Simulation summary

Within DFT (PBEsol), a neutral vacant Ti site in TiRuAl$_{5}$ (space group P4/mmm) (28 atoms per supercell) is found to have a density of electronic states g(E) within roughly 0.4 eV on either side of the Fermi level of 0.395 states/eV per atom. A (001)-oriented surface of Nb$_{6}$Mo$_{5}$Cu (space group Immm) (film thickness 20.2 Å) was studied in HSE06 hybrid DFT, where its WF equals 4.8 eV. Within r2SCAN meta-GGA, a neutral Te self-interstitial in SrRuTeO$_{6}$ (space group P312) (27 atoms per supercell) is found to have a net spin magnetization integrated over the cell of 4 Bohr magnetons and a max. atomic spin moment m$_{s}$ of 1.241 Bohr magnetons. Y$_{2}$PtAg (space group P4/mmm) was studied in r2SCAN meta-GGA, where its length of lattice vector a equals 3.545 Å, its c equals 7.133 Å, its ρ$_{calc}$ equals 8.903 g/cm3, its average nearest-neighbour interatomic distance equals 3.050 Å and its shortest interatomic distance equals 3.022 Å.